Computed values

compound, symmetry, system, theory, remark, εs
K4ZnP2, R-3m, +1% biaxial strain in the (0001) plane, PBEsol, doubtful, 8.7